Simulation summary

## HgBeS2 (space group I-42d)
hybrid DFT (HSE06) results
lattice contribution to the a-axis thermal conductivity at 300 K (HSE06 + BTE): 2.89 W m-1 K-1
lattice contribution to the thermal conductivity along b at 300 K (Boltzmann transport, HSE06 hybrid functional): 2.89 W m-1 K-1
κL along c at 300 K (HSE06, phonon BTE): 2.34 W m-1 K-1
Λ at κ_cum/κL = 0.5 (HSE06 phonon BTE, 300 K): 44.1 nm
average isotopically pure lattice thermal conductivity at 300 K (BTE, HSE06): 2.72 W m-1 K-1
four-phonon scattering fraction for heat-carrying phonons at 300 K (BTE, HSE06): 20.1 %

## pyrochlore thulium stannate
hybrid DFT (HSE06) results
lattice contribution to the a-axis thermal conductivity at 300 K (HSE06 + BTE): 2.32 W m-1 K-1
lattice contribution to the thermal conductivity along b at 300 K (Boltzmann transport, HSE06 hybrid functional): 2.32 W m-1 K-1
κL along c at 300 K (HSE06, phonon BTE): 2.32 W m-1 K-1
Λ at κ_cum/κL = 0.5 (HSE06 phonon BTE, 300 K): 17.1 nm
average isotopically pure lattice thermal conductivity at 300 K (BTE, HSE06): 2.33 W m-1 K-1
four-phonon scattering fraction for heat-carrying phonons at 300 K (BTE, HSE06): 16.2 %

## β-sodium gallate
hybrid DFT (HSE06) results
lattice contribution to the a-axis thermal conductivity at 300 K (HSE06 + BTE): 8.76 W m-1 K-1
lattice contribution to the thermal conductivity along b at 300 K (Boltzmann transport, HSE06 hybrid functional): 10.79 W m-1 K-1
κL along c at 300 K (HSE06, phonon BTE): 10.29 W m-1 K-1
Λ at κ_cum/κL = 0.5 (HSE06 phonon BTE, 300 K): 55.5 nm
average isotopically pure lattice thermal conductivity at 300 K (BTE, HSE06): 10.00 W m-1 K-1
four-phonon scattering fraction for heat-carrying phonons at 300 K (BTE, HSE06): 6.8 %

## MgZnSnO4 (space group Imma)
hybrid DFT (HSE06) results
lattice contribution to the a-axis thermal conductivity at 300 K (HSE06 + BTE): 17.34 W m-1 K-1
lattice contribution to the thermal conductivity along b at 300 K (Boltzmann transport, HSE06 hybrid functional): 23.07 W m-1 K-1
κL along c at 300 K (HSE06, phonon BTE): 16.54 W m-1 K-1
Λ at κ_cum/κL = 0.5 (HSE06 phonon BTE, 300 K): 122.7 nm
average isotopically pure lattice thermal conductivity at 300 K (BTE, HSE06): 19.57 W m-1 K-1
four-phonon scattering fraction for heat-carrying phonons at 300 K (BTE, HSE06): 3.3 %

## Ta3NbS6 (space group P6322)
hybrid DFT (HSE06) results
remark: without scattering by spins, k-mesh untested
lattice contribution to the a-axis thermal conductivity at 300 K (HSE06 + BTE): 41.89 W m-1 K-1
lattice contribution to the thermal conductivity along b at 300 K (Boltzmann transport, HSE06 hybrid functional): 41.89 W m-1 K-1
κL along c at 300 K (HSE06, phonon BTE): 16.46 W m-1 K-1
average isotopically pure lattice thermal conductivity at 300 K (BTE, HSE06): 33.66 W m-1 K-1
BTE-calculated κ_latt in the direction of easiest heat flow at 300 K (DFT-HSE06): 41.89 W m-1 K-1

## scheelite-type BaMoO4 (space group I41/a)
hybrid DFT (HSE06) results
lattice contribution to the a-axis thermal conductivity at 300 K (HSE06 + BTE): 2.28 W m-1 K-1
lattice contribution to the thermal conductivity along b at 300 K (Boltzmann transport, HSE06 hybrid functional): 2.28 W m-1 K-1
κL along c at 300 K (HSE06, phonon BTE): 1.90 W m-1 K-1
Λ at κ_cum/κL = 0.5 (HSE06 phonon BTE, 300 K): 10.9 nm
average isotopically pure lattice thermal conductivity at 300 K (BTE, HSE06): 2.17 W m-1 K-1
four-phonon scattering fraction for heat-carrying phonons at 300 K (BTE, HSE06): 12.7 %

## Mg4ZnO5 (space group C2/m)
hybrid DFT (HSE06) results
lattice contribution to the a-axis thermal conductivity at 300 K (HSE06 + BTE): 15.23 W m-1 K-1
lattice contribution to the thermal conductivity along b at 300 K (Boltzmann transport, HSE06 hybrid functional): 20.15 W m-1 K-1
κL along c at 300 K (HSE06, phonon BTE): 13.48 W m-1 K-1
Λ at κ_cum/κL = 0.5 (HSE06 phonon BTE, 300 K): 50.1 nm
average isotopically pure lattice thermal conductivity at 300 K (BTE, HSE06): 16.15 W m-1 K-1
four-phonon scattering fraction for heat-carrying phonons at 300 K (BTE, HSE06): 9.0 %

## rhombohedral BiAlO3 (space group R3c)
hybrid DFT (HSE06) results
lattice contribution to the a-axis thermal conductivity at 300 K (HSE06 + BTE): 4.31 W m-1 K-1
lattice contribution to the thermal conductivity along b at 300 K (Boltzmann transport, HSE06 hybrid functional): 4.31 W m-1 K-1
κL along c at 300 K (HSE06, phonon BTE): 4.45 W m-1 K-1
Λ at κ_cum/κL = 0.5 (HSE06 phonon BTE, 300 K): 27.4 nm
average isotopically pure lattice thermal conductivity at 300 K (BTE, HSE06): 4.36 W m-1 K-1
four-phonon scattering fraction for heat-carrying phonons at 300 K (BTE, HSE06): 19.0 %

## BaTb2O4 (space group Pnma)
hybrid DFT (HSE06) results
lattice contribution to the a-axis thermal conductivity at 300 K (HSE06 + BTE): 3.60 W m-1 K-1
lattice contribution to the thermal conductivity along b at 300 K (Boltzmann transport, HSE06 hybrid functional): 7.82 W m-1 K-1
κL along c at 300 K (HSE06, phonon BTE): 3.16 W m-1 K-1
Λ at κ_cum/κL = 0.5 (HSE06 phonon BTE, 300 K): 30.6 nm
average isotopically pure lattice thermal conductivity at 300 K (BTE, HSE06): 4.88 W m-1 K-1
four-phonon scattering fraction for heat-carrying phonons at 300 K (BTE, HSE06): 6.6 %

## Cu2CoSiO5 (space group C2/m)
hybrid DFT (HSE06) results
remark: without scattering by spins
lattice contribution to the a-axis thermal conductivity at 300 K (HSE06 + BTE): 2.86 W m-1 K-1
lattice contribution to the thermal conductivity along b at 300 K (Boltzmann transport, HSE06 hybrid functional): 2.77 W m-1 K-1
κL along c at 300 K (HSE06, phonon BTE): 4.13 W m-1 K-1
average isotopically pure lattice thermal conductivity at 300 K (BTE, HSE06): 2.92 W m-1 K-1
BTE-calculated κ_latt in the direction of easiest heat flow at 300 K (DFT-HSE06): 4.29 W m-1 K-1

## Cd2Zn2Te3Se (space group C2)
hybrid DFT (HSE06) results
lattice contribution to the a-axis thermal conductivity at 300 K (HSE06 + BTE): 5.21 W m-1 K-1
lattice contribution to the thermal conductivity along b at 300 K (Boltzmann transport, HSE06 hybrid functional): 5.34 W m-1 K-1
κL along c at 300 K (HSE06, phonon BTE): 5.43 W m-1 K-1
Λ at κ_cum/κL = 0.5 (HSE06 phonon BTE, 300 K): 121.5 nm
average isotopically pure lattice thermal conductivity at 300 K (BTE, HSE06): 5.45 W m-1 K-1
four-phonon scattering fraction for heat-carrying phonons at 300 K (BTE, HSE06): 16.0 %

## Ruddlesden-Popper Ba2SnO4 (space group I4/mmm)
hybrid DFT (HSE06) results
lattice contribution to the a-axis thermal conductivity at 300 K (HSE06 + BTE): 5.83 W m-1 K-1
lattice contribution to the thermal conductivity along b at 300 K (Boltzmann transport, HSE06 hybrid functional): 5.83 W m-1 K-1
κL along c at 300 K (HSE06, phonon BTE): 4.30 W m-1 K-1
Λ at κ_cum/κL = 0.5 (HSE06 phonon BTE, 300 K): 34.6 nm
average isotopically pure lattice thermal conductivity at 300 K (BTE, HSE06): 5.34 W m-1 K-1
four-phonon scattering fraction for heat-carrying phonons at 300 K (BTE, HSE06): 10.0 %

## PbGd2Se4 (space group P2/m)
hybrid DFT (HSE06) results
remark: without scattering by spins
lattice contribution to the a-axis thermal conductivity at 300 K (HSE06 + BTE): 1.06 W m-1 K-1
lattice contribution to the thermal conductivity along b at 300 K (Boltzmann transport, HSE06 hybrid functional): 1.36 W m-1 K-1
κL along c at 300 K (HSE06, phonon BTE): 0.91 W m-1 K-1
average isotopically pure lattice thermal conductivity at 300 K (BTE, HSE06): 1.09 W m-1 K-1
BTE-calculated κ_latt in the direction of easiest heat flow at 300 K (DFT-HSE06): 1.36 W m-1 K-1

## Cs2PtC2 (space group P-3m1)
hybrid DFT (HSE06) results
lattice contribution to the a-axis thermal conductivity at 300 K (HSE06 + BTE): 1.02 W m-1 K-1
lattice contribution to the thermal conductivity along b at 300 K (Boltzmann transport, HSE06 hybrid functional): 1.02 W m-1 K-1
κL along c at 300 K (HSE06, phonon BTE): 15.59 W m-1 K-1
Λ at κ_cum/κL = 0.5 (HSE06 phonon BTE, 300 K): 21.6 nm
average isotopically pure lattice thermal conductivity at 300 K (BTE, HSE06): 5.91 W m-1 K-1
four-phonon scattering fraction for heat-carrying phonons at 300 K (BTE, HSE06): 21.1 %

## AgIn3Sb2Te2 (space group P-4m2)
hybrid DFT (HSE06) results
remark: k-mesh untested
lattice contribution to the a-axis thermal conductivity at 300 K (HSE06 + BTE): 3.86 W m-1 K-1
lattice contribution to the thermal conductivity along b at 300 K (Boltzmann transport, HSE06 hybrid functional): 3.86 W m-1 K-1
κL along c at 300 K (HSE06, phonon BTE): 2.37 W m-1 K-1
average isotopically pure lattice thermal conductivity at 300 K (BTE, HSE06): 3.38 W m-1 K-1
BTE-calculated κ_latt in the direction of easiest heat flow at 300 K (DFT-HSE06): 3.86 W m-1 K-1

## zircon-type ScVO4 (space group I41/amd)
hybrid DFT (HSE06) results
lattice contribution to the a-axis thermal conductivity at 300 K (HSE06 + BTE): 3.57 W m-1 K-1
lattice contribution to the thermal conductivity along b at 300 K (Boltzmann transport, HSE06 hybrid functional): 3.57 W m-1 K-1
κL along c at 300 K (HSE06, phonon BTE): 3.50 W m-1 K-1
Λ at κ_cum/κL = 0.5 (HSE06 phonon BTE, 300 K): 2.6 nm
average isotopically pure lattice thermal conductivity at 300 K (BTE, HSE06): 3.55 W m-1 K-1
four-phonon scattering fraction for heat-carrying phonons at 300 K (BTE, HSE06): 15.5 %